Computed values

The Hf_Mg defect in cubic Mg1 O1 (space group Fm-3m) (minimum-energy configuration at every charge state) was studied in HSE06 (remark: not checked against measurements), where its E(2+/+) - E_VBM equals 5.56 eV, its dε(+2/+1)/dP, referenced to the VBM equals -8 meV/GPa and its linear pressure coefficient of E_CBM − ε(+2/+1) equals 72 meV/GPa. Within CCSD(T)//ωB97X-D3(BJ), the gas-phase dissociation BMe2(NCO) → BMe(NCO) + CH3 (remark: not checked against measurements) is found to have an energy required to break the bond at T = 0 K of 4.38 eV. Within r2SCAN, cubic Si (space group Fd-3m) ([100] compression with full transverse and shear relaxation) is found to have an interatomic distance of the Si-Si neighbours stretched most by the load at 0% strain in compression of 2.356 Å, an interatomic distance of the Si-Si neighbours stretched most by the load at 0.8% strain in compression of 2.353 Å, an interatomic distance of the Si-Si neighbours stretched most by the load at 2% strain in compression of 2.349 Å, an interatomic distance of the Si-Si neighbours stretched most by the load at 4% strain in compression of 2.343 Å, an interatomic distance of the Si-Si neighbours stretched most by the load at 6% strain in compression of 2.338 Å and an interatomic distance of the Si-Si neighbours stretched most by the load at 8% strain in compression of 2.335 Å. A Zn atom (bonded to 4 O; 2.32 Å from the defect) at interstitial H (charge -1; as a hydroxyl; nearest metals Zn at 2.3 Å, Zn at 2.4 Å, Zn at 2.5 Å, In at 2.8 Å and Zn at 3.0 Å) in a-In-Zn-O (cation ratio In:Zn = 1:2) was studied in HSE06 on r2SCAN geometries (remark: such values missed their lab check; a learned potential made the glass; metals trap two of the electrons, and in HSE06 such forms are almost never as stable as charge +1), where its ⁶⁷Zn quadrupolar coupling constant C_Q equals -21.3 MHz.